Simulation summary

r2SCAN run on magnesium zinc oxide MgZnO2 (space group Pmc2_1), (010) surface, d_slab = 5.6 Å finished: ionization potential = 5.46 eV
PBEsol run on IrF3 (space group R-3c), (11-20) surface, 9.9 Å film finished: ionization potential = 6.80 eV
r2SCAN+D3(BJ) run on scandium gallium nitride Sc3Ga2N5 (space group Immm), (010) surface, d_slab = 8.9 Å finished: ionization potential = 4.20 eV
vdW-DF2 run on KPdH (space group Cmcm), (100) surface, 5.4 Å film finished: ionization potential = 3.26 eV
mBEEF run on indium tin selenide InSnSe3 (space group P-31m), two-dimensional (2D) nanosheet, number of layers: 1 finished: ionization potential = 6.14 eV
v2-sregTM run on Na5Cl4Br (space group C2/m), (110) surface, d_slab = 15.1 Å finished: ionization potential = 6.50 eV
TM run on Hg5Se2Te3 (space group I-4m2), (100) surface, 9.0 Å film finished: ionization potential = 5.07 eV
HSEsol run on GeSi5 (space group Pmn2_1), (010) surface, 11.6 Å layer with hydrogen surface passivation finished: ionization potential = 5.04 eV